Calculated properties

Q: What does LAK on r2SCAN geometries give for an O atom (bonded to 3 Ga; 3.08 Å from the defect) at an O vacancy (charge +2; the missing O was bonded to 1 In, 1 Ga and 1 Zn; nearest metals In at 1.7 Å, Zn at 2.1 Å, Zn at 3.0 Å, Ga at 3.1 Å and Ga at 3.4 Å) in InGaZnO4 in the amorphous phase (remark: such values missed their lab check; a learned potential made the glass; includes a lasting rearrangement of the glass)?
A: The quadrupole coupling C_Q of ¹⁷O is 5.28 MHz.

Q: What does LAK on r2SCAN geometries give for an O atom (bonded to 1 In and 2 Ga at 1.81 to 2.10 Å) in amorphous indium gallium oxide with an atomic In:Ga ratio of 1:1 (quenched, defect-free, sample ID 3) (remark: such values missed their lab check; a learned potential made the glass; the sign means little, as η is near 1)?
A: The quadrupole coupling C_Q of ¹⁷O is 2.94 MHz.

Task: estimate the LAK on r2SCAN geometries result for an O atom (of a hydroxyl; neighbours Ga at 1.92 Å (which has 5 O), In at 2.14 Å (6 O), In at 2.25 Å (6 O); H at 1.021 Å; 1.02 Å from the defect) at interstitial H (charge +1; as a hydroxyl; nearest metals Ga at 2.4 Å, In at 2.5 Å, Ga at 2.5 Å, In at 2.5 Å and In at 2.6 Å) in amorphous In-Ga oxide (In:Ga = 3:1) (remark: such values missed their lab check; a learned potential made the glass; the structure isn't a minimum in HSE06).
Answer: quadrupole coupling C_Q of ¹⁷O -4.14 MHz and field-gradient asymmetry η 0.14

Q: What does r²SCAN give for an O atom (bonded to 1 In, 1 Ga and 1 Zn; 3.80 Å from the defect) at an O vacancy holding one H (charge +1; as H on metal; the missing O was bonded to 2 Ga and 1 Zn; nearest metals Ga at 1.7 Å, Zn at 1.9 Å, Ga at 2.1 Å, Ga at 2.9 Å and In at 3.5 Å) in amorphous 1:3:2 indium-gallium-zinc oxide (remark: such values missed their lab check; a learned potential made the glass)?
A: The quadrupole coupling C_Q of ¹⁷O is 4.35 MHz and the field-gradient asymmetry η is 0.73.

Task: estimate the r2SCAN with semicore states result for an O atom (bonded to 1 In and 2 Ga at 1.83 to 2.16 Å) in amorphous 2:2:1 indium-gallium-zinc oxide (quenched, defect-free, sample ID 6) (remark: such values missed their lab check; a learned potential made the glass).
Answer: quadrupole coupling C_Q of ¹⁷O 3.72 MHz

Q: What does HSE06 on r2SCAN geometries give for an O atom (bonded to 2 In and 1 Zn; to 2 In and 2 Zn without the defect; 2.91 Å from the defect) at an O vacancy (charge 0; the missing O was bonded to 2 In and 1 Ga; nearest metals Ga at 1.5 Å, In at 1.8 Å, Zn at 3.2 Å, In at 3.3 Å and Zn at 3.4 Å) in amorphous 5:1:6 indium-gallium-zinc oxide (remark: such values missed their lab check; a learned potential made the glass; includes a lasting rearrangement of the glass)?
A: The quadrupole coupling C_Q of ¹⁷O is 4.16 MHz.

Task: estimate the r²SCAN result for an O atom (bonded to 1 In, 1 Ga and 1 Zn at 1.87 to 2.12 Å) in amorphous 4:1:1 indium-gallium-zinc oxide (quenched, defect-free, sample ID 1) (remark: such values missed their lab check; a learned potential made the glass).
Answer: quadrupole coupling C_Q of ¹⁷O 4.01 MHz and field-gradient asymmetry η 0.83

Task: estimate the LAK on r2SCAN geometries result for an O atom (bonded to 1 In and 2 Ga; 3.61 Å from the defect) at interstitial H (charge +1; as a hydroxyl; nearest metals Zn at 2.4 Å, Ga at 2.5 Å, In at 2.6 Å, In at 2.9 Å and Ga at 3.0 Å) in amorphous 3:2:1 indium-gallium-zinc oxide (remark: such values missed their lab check; a learned potential made the glass).
Answer: quadrupole coupling C_Q of ¹⁷O 3.36 MHz

Task: estimate the HSE06 on r2SCAN geometries result for an O atom (bonded to 4 Zn at 1.95 to 2.09 Å) in amorphous gallium zinc oxide with an atomic Ga:Zn ratio of 1:5 (quenched, defect-free, sample ID 2) (remark: such values missed their lab check; a learned potential made the glass; the sign means little, as η is near 1).
Answer: quadrupole coupling C_Q of ¹⁷O -2.09 MHz

Q: What does r²SCAN give for an O atom (bonded to 1 In and 2 Zn; to 1 In and 3 Zn without the defect; 2.95 Å from the defect) at an O vacancy holding one H (charge +1; as H on metal; the missing O was bonded to 1 In and 3 Zn; nearest metals Zn at 1.9 Å, Zn at 2.0 Å, In at 2.4 Å, Zn at 2.8 Å and Zn at 3.1 Å) in amorphous indium zinc oxide with an atomic In:Zn ratio of 1:5 (remark: such values missed their lab check; a learned potential made the glass)?
A: The quadrupole coupling C_Q of ¹⁷O is 3.95 MHz and the field-gradient asymmetry η is 0.39.

Task: estimate the HSE06 on r2SCAN geometries result for an O atom (bonded to 2 In and 2 Zn; 3.35 Å from the defect) at an O vacancy holding one H (charge +1; as H on metal; the missing O was bonded to 2 In and 1 Zn; nearest metals In at 2.1 Å, In at 2.1 Å, Zn at 2.2 Å, In at 3.2 Å and Zn at 3.2 Å) in amorphous 5:1:3 indium-gallium-zinc oxide (remark: such values missed their lab check; a learned potential made the glass).
Answer: quadrupole coupling C_Q of ¹⁷O 2.40 MHz

Q: What does LAK on r2SCAN geometries give for an O atom (bonded to 1 In and 2 Zn; to 2 In and 2 Zn without the defect; 2.53 Å from the defect) at interstitial H (charge -1; as H on metal; nearest metals Zn at 1.7 Å, Zn at 1.8 Å, In at 2.1 Å, Zn at 3.1 Å and Zn at 3.7 Å) in amorphous indium zinc oxide with an atomic In:Zn ratio of 1:2 (remark: such values missed their lab check; a learned potential made the glass; usually not the lowest form at this charge)?
A: The quadrupole coupling C_Q of ¹⁷O is 3.89 MHz.